When Cd₃ZnS₃Te [P3m1] (at 4 GPa) is calculated with PBEsol, the V/N is 24 Å3/atom. When ordered FeCl₀.₅I₂.₅ [Amm2] is calculated with HSE06, the calculated band gap is 0.0 eV. We ran HSE06@PBE on TeCl [P-1] and found that its calculated band gap is 1.5 eV. When Sc₂FeCo₃ [R-3m] (+0.8% (0001) biaxial strain) is calculated with PBEsol, the density of electronic states g(E) within roughly 0.2 eV on either side of the Fermi level is 1.163 states/eV per atom, the DOS spin polarization near EF is -20.47 %, the maximum spin magnetic moment on a single atom is 1.958 μB, the MAE per atom (> 0 for easy axis) is -0.084 meV per atom, the E_MCA/V (easy axis positive) is -1.015 MJ/m³ and the orbital magnetic moment of the most magnetic element is 0.041 μB. When ordered ZrS₁.₂₅Te₀.₇₅ [Pm] (cell parameters taken from Pt₄S₅Te₃) is calculated with r2SCAN+D3(BJ) (remark: doubtful: a control may not isolate what it is meant to, or may not be quite as described), the density of electronic states g(E) within roughly 0.4 eV on either side of the Fermi level is 0.196 states/eV per atom. When In₂WBr₆ [Fm-3m] is calculated with HSE06, the calculated band gap is 0.0 eV. We ran G0W0+BSE on Sr₂Zr₃O₈ [C2/m] and found that its binding energy of the lowest zero-momentum exciton is 1.069 eV, its optical gap (lowest bright exciton) is 5.055 eV and its refractive index n at 589 nm with electron-hole interaction is 1.947. When Mg2Hf2Zr [I4/mmm] is calculated with r2SCAN, the calculated density is 7.405 g cm⁻³, the average nearest-neighbor distance ⟨dNN⟩ is 3.138 Å, the cell length a is 3.159 Å, the length of lattice vector c is 22.33 Å and the mean distance d_avg of the 12 nearest atoms from the Zr site is 3.150 Å. When AsCl₃ (arsenic(III) chloride) [R-3] is calculated with GW (G₀W₀@PBE), the calculated lowest direct bandgap is 6.532 eV. When Ag₂TcF₆ [P-3m1] is calculated with WC (remark: doubtful: the average over energy may be far from the value at the Fermi level itself, and can even change the other way), the density of electronic states g(E) within roughly 0.2 eV on either side of the Fermi level is 1.602 states/eV per atom. We ran HSE06 on ordered Cs₀.₅K₀.₅O [C2/c] and found that its V/N is 23 Å3/atom. When ordered Sn₀.₃Ge₀.₄Si₀.₃ [Imm2] (+1.5% (001) biaxial strain) is calculated with N12, the calculated band gap is 0.0 eV.